When SiH4 adsorbed on bare TiC(100) (coverage 0.82 per nm², intact) is calculated with vdW-DF2 (remark: at best metastable, as a reacted form is lower in r2SCAN+rVV10), the shortest bond from adsorbate Si to surface C is 1.88 Å.